Calculated properties

When Ag1 Hf2 Pd3 (110) in P4mm (4.8-Å-thick slab) is calculated with DFT (PBEsol), the surface energy per unit area is 1.67 J m⁻².